[r2SCAN+rVV10] hexagonal LaCu2(10-10)/hexagonal WC(10-11) interface: interfacial work of separation = 3.60 J/m2, shortest film–substrate distance = 1.99 angstrom, Φ(LaCu2) − Φ(WC) = -0.0398 eV
[r2SCAN+rVV10] Pnma YAlO3(100) on R-3 MgTiO3(10-14): interfacial work of separation = 2.17 J/m2, shortest film–substrate distance = 1.95 angstrom, interface dipole (ID) = 0.00170 eV